First-principles data

- TaPtAl(110) surface [F4̄3m], 19.1 Å slab: WC (remark: doubtful: it includes the strain energy of another functional's geometry) surface energy per unit area 2.72 J/m2
- SnSi6C [P3m1], Sb substituting for Sn, 1 in 4: GGA-PBEsol mean density of states in a window of roughly ±0.4 eV centred on EF 0.163 states/eV per atom
- KMgSbBr₄Cl₂ [C2]: PET-OMat-S (machine-learned potential) bulk elastic modulus 13 GPa
- Ti6InBi [Amm2], neutral In-on-Ti antisite (site 4 of 4), 32-atom cell: HISS mean density of states in a window of roughly ±0.4 eV centred on EF 0.709 states/eV per atom
- ordered GeS₀.₃₇₅Se₀.₆₂₅ [P1], neutral S-site vacancy (V_S) (site 1 of 2), 32-site supercell: evGW0@r2SCAN calculated max. energy gap near EF 0.976 eV, calculated E_LUMO − E_HOMO 0.976 eV
- SnGe₁₁ [C222], neutral Ge-site vacancy (V_Ge) (site 1 of 5), Sn-rich environment, 24 atoms per supercell: HSE (remark: doubtful: it includes the strain energy of another functional's geometry) formation enthalpy 2.90 eV
- V₃S₄ [P6₃/m], Mo at the vanadium position (Mo_V), 1 out of 12: PET-OMat-S (machine-learned potential) substitution energy 0.75 eV
- SrAgBi [Pnma], (010) surface, 9.9 Å film: HSE calculated direct gap Eg,dir 0.195 eV
- YPd₂Si(101̄0) surface [P6₃/mmc], 11.0 Å slab: AM05 work function Φ 3.06 eV
- Pt₄CuGa [C2/m]: vdW-DF2 (remark: doubtful: it includes the strain energy of another functional's geometry) formation energy from the elements -0.08 eV atom⁻¹
- Hf2InN [R3m]: r²SCAN formation energy from the elements -1.12 eV atom⁻¹
- LaRh3 [C2/m]: r²SCAN a 9.223 angstrom, b 5.312 angstrom, unit-cell edge length c 9.366 angstrom
- Ga2Al2AsSb3 [Pm], Ge substituting for Ga (site 4 of 4), 1 in 8: r²SCAN a 8.681 angstrom, b 4.264 angstrom, unit-cell edge length c 11.97 angstrom, average distance from the dopant site to its 4 nearest neighbors 2.656 angstrom, volume change per atom 0.574 %
- kesterite-type Cu₂ZnSnS₄, Sc at the Zn position (Sc_Zn), 1 out of 4: SCAN+rVV10 (remark: doubtful: it includes the strain energy of another functional's geometry) substitution energy -1.62 eV
- Sc₃ZrO₆ [P2₁/m], neutral O-site vacancy (V_O) (site 2 of 6), 40-atom cell, chemical potentials of the pure elements: TM (remark: doubtful: it includes the strain energy of another functional's geometry) formation enthalpy 6.75 eV
- RbKAuAs(110) surface [Ama2], 7.3 Å slab: GGA-PBEsol average distance from each atom to its closest neighbor 2.880 angstrom, film thickness (nucleus to nucleus) 5.795 angstrom, minimum interatomic distance 2.430 angstrom
- As₈Se₃ [R3̄m], P at the Se position (P_Se) (6-fold site), 1 out of 12: r2SCAN+D3(BJ) substitution energy 0.39 eV
- CdZn6O7 [C2]: HISS calculated max. energy gap near EF 3.008 eV, calculated E_LUMO − E_HOMO 3.008 eV
- Hf3VC2As2 [P3m1], neutral As vacancy (next to 6 Hf), 32-atom cell, from the pure elements: HSE (remark: doubtful: it includes the strain energy of another functional's geometry) formation enthalpy 2.42 eV
- Na6CdGe2 [C2/m], (010) surface, 5.2 Å film: vdW-DF-cx mean density of states in a window of roughly ±0.2 eV centred on EF 0.196 states/eV per atom
- Al₂CO [P4̄m2], Ge at the C position (Ge_C), 1 out of 8: HSE calculated max. energy gap near EF 0.998 eV, calculated E_LUMO − E_HOMO 0.998 eV
- Pd₆NiCu [C2/m], neutral Pd-site vacancy (V_Pd) (next to 3 Cu, 1 Ni and 8 Pd), 32-atom cell, chemical potentials of the pure elements: HSE (remark: doubtful: it includes the strain energy of another functional's geometry) formation enthalpy 1.26 eV
- TaCuGa₂ [P4/mmm], Nb at the Ta position (Nb_Ta), 1 out of 8: GGA-PBEsol substitution energy -0.46 eV
- W [Pm-3n], (110) surface, 15.1 Å film: r²SCAN surface energy per unit area 3.87 J/m2; vs expt.: W (Im-3m): mean surface energy 2.9 J/m² (crystal-vapor)